{"compound": "reaction Ni(Me-amd)2* → Ni(Me-amd)* + Me-amd* on Ni/Si-terminated NiSi(111)", "system": "Me-amd: N,N'-dimethylacetamidinate", "method": "optB88-vdW//rev-vdW-DF2", "remark": "the same calculation in rev-vdW-DF2 missed its lab check", "forward barrier E_a,fwd, referenced to the adsorbed reactant [eV]": 0.21, "apparent activation energy relative to the gas-phase reactant [eV]": -4.75}
{"compound": "the reaction CHCHCHCHCH* → CHCHCCHCH* + H* on Al-terminated θ-CuAl2(001)", "method": "rev-vdW-DF2", "remark": "this method missed its lab check", "forward barrier E_a,fwd, referenced to the adsorbed reactant [eV]": 1.03}
{"compound": "reaction N2* → 2 N* on Si-terminated HfSi(210) (axes b < c < a)", "method": "optB88-vdW//rev-vdW-DF2", "remark": "the same calculation in rev-vdW-DF2 missed its lab check", "forward barrier E_a,fwd, referenced to the adsorbed reactant [eV]": 0.76, "apparent activation energy relative to the gas-phase reactant [eV]": 0.01}
{"compound": "the reaction Pt(CH2CHCH2)(CH2CCH2)* → Pt(CH2CHCH2)* + CH2CCH2* on Pt(111)", "method": "r²SCAN+rVV10//rev-vdW-DF2", "remark": "the same calculation in rev-vdW-DF2 missed its lab check; the saddle has no imaginary mode on a rigid slab", "forward barrier E_a,fwd, referenced to the adsorbed reactant [eV]": 0.27}
{"compound": "ring cleavage of surface-bound cyclo[CH(O)CHCHCHCH] to give the open-chain species CHCHCHCHCHO* on Mo(110)", "method": "r²SCAN+rVV10//rev-vdW-DF2", "remark": "the same calculation in rev-vdW-DF2 missed its lab check", "forward barrier E_a,fwd, referenced to the adsorbed reactant [eV]": 0.61}
{"compound": "CH3C(CH2)CH3(a) → CH3C(CH2)CH2(a) + H(a) on the Ru(10-15) facet", "method": "rev-vdW-DF2", "remark": "this method missed its lab check", "forward barrier E_a,fwd, referenced to the adsorbed reactant [eV]": 0.14, "apparent activation energy relative to the gas-phase reactant [eV]": -1.66}
{"compound": "the reaction SiCl3I* → SiCl2I* + Cl* on Si-terminated PtSi(011) (axes b < a < c)", "method": "optB88-vdW//rev-vdW-DF2", "remark": "the same calculation in rev-vdW-DF2 missed its lab check; further bonds break past the saddle", "forward barrier E_a,fwd, referenced to the adsorbed reactant [eV]": 0.42, "apparent activation energy relative to the gas-phase reactant [eV]": -0.18}
{"compound": "SiH2OCH3(ads) → CH3O(ads) + SiH2(ads) on ZrSi2(021) (Si termination, axis order c < a < b)", "method": "RPBE//rev-vdW-DF2", "forward barrier E_a,fwd, referenced to the adsorbed reactant [eV]": 0.78}